First-principles data

Within DFT (PBE), Co2Cu (001) (P2/m) (thickness t = 6.2 Å) is found to have a mean nearest-neighbour distance of 2.434 Å, a slab thickness d between the centres of the outermost atoms of 4.194 Å and a min. internuclear distance of 2.398 Å.

The (100) surface of In3P2Sb (I-4m2) (6.6 Å film) was studied in DFT (PBE), where its mean nearest-neighbour distance equals 2.627 Å, its slab thickness d between the centres of the outermost atoms equals 5.245 Å and its min. internuclear distance equals 2.573 Å.

Within r2SCAN meta-GGA, delta′-niobium nitride (10-10) (thickness t = 7.5 Å) is found to have a mean nearest-neighbour distance of 2.163 Å, a slab thickness d between the centres of the outermost atoms of 6.295 Å and a min. internuclear distance of 2.111 Å.

Within PBE+D3(BJ), a 2D sheet of PbCdTe2 (R3m) (3L) is found to have a mean nearest-neighbour distance of 2.887 Å, a vertical distance between the top and bottom atoms of 22.11 Å and a mean interlayer spacing ⟨d⟩ of 8.370 Å.

Within DFT (PBEsol), a 2D sheet of HfSn2Te5Se is found to have a mean nearest-neighbour distance of 2.829 Å, a vertical distance between the top and bottom atoms of 3.801 Å, a unit cell dimension a of 3.848 Å, a b lattice parameter of 21.48 Å, an average bond length from Se to its 3 closest atoms of 2.743 Å and an average bond length from Te to its 3 closest atoms of 2.930 Å.

The (110) surface of B2 ScAg (Pm-3m) (9.6 Å film) was studied in DFT (PBEsol), where its mean nearest-neighbour distance equals 2.829 Å, its slab thickness d between the centres of the outermost atoms equals 7.239 Å and its min. internuclear distance equals 2.808 Å.

Within DFT (PBEsol), ordered AlAs0.8Sb0.2 (100) (I-4m2) (thickness t = 4.1 Å) is found to have a mean nearest-neighbour distance of 2.425 Å, a slab thickness d between the centres of the outermost atoms of 3.256 Å and a min. internuclear distance of 2.394 Å.

ThCoGa4 (110) (Cmcm) (thickness t = 11.9 Å) was studied in r2SCAN meta-GGA, where its mean nearest-neighbour distance equals 2.536 Å, its slab thickness d between the centres of the outermost atoms equals 10.79 Å and its min. internuclear distance equals 2.330 Å.

hcp lanthanum (0001) (thickness t = 14.9 Å) was studied in r2SCAN meta-GGA, where its mean nearest-neighbour distance equals 3.685 Å, its slab thickness d between the centres of the outermost atoms equals 12.02 Å and its min. internuclear distance equals 3.655 Å.

Within DFT (PBE), the (10-10) surface of PtPdSi (P-62m) (11.2 Å film) is found to have a mean nearest-neighbour distance of 2.430 Å, a slab thickness d between the centres of the outermost atoms of 9.690 Å and a min. internuclear distance of 2.351 Å.

AuIn2 (100) (P4/nmm) (thickness t = 8.9 Å) was studied in DFT (PBE), where its mean nearest-neighbour distance equals 2.934 Å, its slab thickness d between the centres of the outermost atoms equals 8.010 Å and its min. internuclear distance equals 2.812 Å.

Within DFT (PBEsol), AgAuTe (100) (Cmcm) (thickness t = 8.8 Å) is found to have a mean nearest-neighbour distance of 2.670 Å, a slab thickness d between the centres of the outermost atoms of 7.403 Å and a min. internuclear distance of 2.604 Å.

Within DFT (PBE), wurtzite aluminum antimonide (11-20) (thickness t = 8.8 Å) is found to have a mean nearest-neighbour distance of 2.669 Å, a slab thickness d between the centres of the outermost atoms of 7.093 Å and a min. internuclear distance of 2.649 Å.

Within DFT (PBEsol), Ga3AlP2As2 (010) (Cm) (thickness t = 5.9 Å) is found to have a mean nearest-neighbour distance of 2.370 Å, a slab thickness d between the centres of the outermost atoms of 4.481 Å and a min. internuclear distance of 2.323 Å.

Within DFT-LDA, the (100) surface of Sc3CoC4 (Immm) (5.1 Å film) is found to have a mean nearest-neighbour distance of 1.804 Å, a slab thickness d between the centres of the outermost atoms of 3.331 Å and a min. internuclear distance of 1.343 Å.

Within PBE+D3(BJ), a 2D sheet of BiSb3Te6 (Pm) (1L nanosheet) is found to have a mean nearest-neighbour distance of 3.020 Å, a vertical distance between the top and bottom atoms of 7.476 Å, a unit cell dimension a of 4.263 Å and a b lattice parameter of 7.396 Å.